Task: estimate the r2SCAN+rVV10 result for K3Sr2PaS6 (C2/m).
Answer: ΔE_hull 0.0 meV/atom, cohesion energy 4.69 eV atom⁻¹, density 3.55 g cm⁻³ and formation energy with SOC -2.029 eV atom⁻¹

Task: estimate the r2SCAN result for the potassium sodium thorium fluoride K2NaThF8 (Pmmm).
Answer: volume magnetization μ0M 0.059 T

Task: estimate the HSE06 result for the yttrium silver bismuth selenide YAg2BiSe4 (P2/m).
Answer: computed band-gap energy 0.91 eV

Task: estimate the r2SCAN+rVV10 result for K2AgPS4 (P-1).
Answer: barycentre of the filled part of the S 3p band referenced to the valence band edge Ev -2.38 eV

Task: estimate the r2SCAN+rVV10 shifted to the HSE06 gap result for C12H11NO2 (P-1).
Answer: refractive index at 589 nm in a direction 21° from the a axis 1.54, refractive index at 589 nm normal to the ac plane 1.91 and RI at 589 nm (27° from the c axis) 2.23

Q: What does r2SCAN give for the strontium palladium phosphide Sr2Pd8P (Amm2)?
A: The avg. Bader charge (Sr) is 1.42 e, the avg. Bader charge (Pd) is -0.34 e and the avg. Bader charge (P) is -0.10 e.

Task: estimate the GW (G0W0 from r2SCAN) result for the potassium bismuth oxide KBiO2 (C2/c).
Answer: computed minimum direct energy gap 3.44 eV, renormalisation factor Z at the valence-band maximum 0.77, quasiparticle weight at the conduction band minimum 0.82, computed band-gap energy (incl. SOC) 3.38 eV and computed smallest same-k valence-to-conduction gap with SOC 3.38 eV

Q: What does r2SCAN+U give for CrSnF5 (Immm)?
A: The avg. Bader charge (Cr) is 2.08 e, the avg. Bader charge (Sn) is 1.73 e and the avg. Bader charge (F) is -0.76 e.

Q: What does r2SCAN give for Nb5Ge3C (P63/mcm)?
A: The electronic DOS at the Fermi energy is 0.38 per eV per atom.

Task: estimate the r2SCAN+rVV10 result for NiPo2 (P-3m1).
Answer: plasma frequency 5.37 eV, vF,rms 6.98 ×10⁵ m/s, electrical resistivity times electron MFP 13.1 ×10⁻¹⁶ Ω m², smallest principal plasma frequency 4.74 eV, maximum Drude plasma frequency 5.66 eV and figure of merit ρλ along the optimal transport axis 12.4 ×10⁻¹⁶ Ω m²

Q: What does r2SCAN give for silver aluminate (R3m)?
A: The density is 6.46 g cm⁻³.

Task: estimate the r2SCAN+U result for the strontium cobalt oxide SrCo3O6 (C2/m).
Answer: θCW -23 K